Crystal & Space group & Case & Method & Result \\
\hline
BaAgNaSe2 & Cmme, No. 67 & - & TM & cell volume per atom 26.2 Å³/atom \\
Ga5Al3Se7S & P3m1, No. 156 & at p = 1.5 GPa & mTASK & harmonic average of the effective mass of holes over crystal directions 1.173 mₑ \\
Ag2CuPO4 & P1, No. 1 & +1.6% uniaxial deformation along [001] & HSE06 hybrid DFT & calculated lowest direct bandgap 2.274 eV; harmonic average of the effective mass of holes over crystal directions 2.491 mₑ \\
Mg3CdF8 & Cmmm & -1.5% biaxial strain in the (100) plane & DFT-LDA & effective mass of electrons 0.54 mₑ \\